## amorphous InGaZnO4 (cooled at 3 K/ps), O atom (bonded to 2 In and 1 Ga; to 3 In and 1 Ga without the defect; 3.92 Å from the defect) at interstitial H (charge -1; as a hydroxyl; nearest metals Ga at 2.4 Å, Ga at 2.4 Å, Zn at 2.5 Å, In at 3.1 Å and In at 3.2 Å)
DFT (r2SCAN) results
remark: such values missed their lab check; a learned potential made the glass; metals trap two of the electrons, and in HSE06 such forms are almost never as stable as charge +1; includes a lasting rearrangement of the glass; the sign means little, as η is near 1
¹⁷O quadrupole coupling constant (C_Q): 4.40 MHz
ηQ: 0.97